Simulation summary

Within WC, BiSbIn₂O₆ in R3, no. 146 (remark: doubtful: it includes the strain energy of another functional's geometry) is found to have an excess enthalpy over a mechanical mixture of R3c BiInO₃ and R3c SbInO₃ of 9.284 meV per atom.